| Compound | Case | Method | Remark | Equilibrium trap charge state with the Fermi level at E_v of Si0.75Ge0.25 [e] | Stable charge q at the Si0.75Ge0.25 conduction-band edge Fermi level position [e] |
|---|---|---|---|---|---|
| V_Si near the SiO2/Si0.75Ge0.25(110) interface (Si0.75Ge0.25 pseudomorphic to Si) | 8.7 Å from interface 1 on the Si0.75Ge0.25 side, site with 4 Si neighbors | HISS | one site in one model; shallow levels aren't counted; a nearby site is lower; a lower state of another sort isn't counted | 1 | -2 |